{"compound": "zinc-blende SiGe", "system": "boron–vacancy defect pair (BSi–VSi), an ordered alloy, charge -1, spin 1, about Cs symmetry, nucleus: Si with 4 Ge at 2.40 to 2.41 Å, 9.67 Å from the atom with the most spin, mean of 2 alike", "method": "PBEsol on HSE06 geometries", "remark": "the isotropic part lacks core polarization", "²⁹Si isotropic hf coupling (A_xx + A_yy + A_zz)/3 [MHz]": -5.73, "b(²⁹Si) (A∥ = a + 2b) [MHz]": -1.11}
{"compound": "diamond cubic Si", "space_group": "Fd-3m", "system": "substitutional technetium atom (TcSi), charge 0, spin 1/2, about D2d symmetry, nucleus: Si with 4 Si at 2.36 Å, 5.93 Å from the atom with the most spin, mean of 4 alike", "method": "r2SCAN on HSE06 geometries", "remark": "the isotropic part lacks core polarization", "²⁹Si isotropic hf coupling (A_xx + A_yy + A_zz)/3 [MHz]": -1.42, "b(²⁹Si) (A∥ = a + 2b) [MHz]": -0.56}
{"compound": "4H-SiC", "system": "boron–hydrogen defect pair (B_C–H_i), 4H polytype, charge -1, spin 1/2, on the quasi-cubic site of C, about Cs symmetry, nucleus: Si with 3 C at 1.89 to 1.91 Å and 1 B at 1.93 Å, 2.9 Å from the atom with the most spin, mean of 2 alike", "method": "PBEsol on HSE06 geometries", "remark": "this charge is never the stable one; the isotropic part lacks core polarization", "²⁹Si isotropic hf coupling (A_xx + A_yy + A_zz)/3 [MHz]": -11.7, "b(²⁹Si) (A∥ = a + 2b) [MHz]": -3.28}
{"compound": "α-quartz SiO2", "space_group": "P3_221", "system": "boron–gallium defect pair (BSi–GaSi), charge -1, spin 1/2, about C1 symmetry, nucleus: Si with 4 O at 1.59 to 1.63 Å, 3.77 Å from the atom with the most spin", "method": "PBEsol on HSE06 geometries", "remark": "the isotropic part lacks core polarization", "²⁹Si isotropic hf coupling (A_xx + A_yy + A_zz)/3 [MHz]": 0.66, "b(²⁹Si) (A∥ = a + 2b) [MHz]": -0.27}
{"compound": "beta-Si3N4", "space_group": "P6_3/m", "system": "carbon–phosphorus defect pair (CN–PSi), charge +1, spin 1/2, on the N site with 3 Si at a mean 1.73 Å, about Cs symmetry, nucleus: Si with 3 N at 1.72 to 1.73 Å and 1 C at 1.84 Å, 1.84 Å from the atom with the most spin, mean of 2 alike", "method": "HSE06", "remark": "the isotropic part lacks core polarization", "²⁹Si isotropic hf coupling (A_xx + A_yy + A_zz)/3 [MHz]": 33.5, "b(²⁹Si) (A∥ = a + 2b) [MHz]": 0.93}
{"compound": "Si2N2O", "space_group": "Cmc21", "system": "vacancy of O next to a vacancy of Si, charge -1, spin 1/2, about C1 symmetry, nucleus: Si with 1 O at 1.63 Å and 3 N at 1.69 to 1.76 Å, 1.69 Å from the atom with the most spin", "method": "HSE06", "remark": "the isotropic part lacks core polarization", "²⁹Si isotropic hf coupling (A_xx + A_yy + A_zz)/3 [MHz]": 32.2, "b(²⁹Si) (A∥ = a + 2b) [MHz]": -2.30}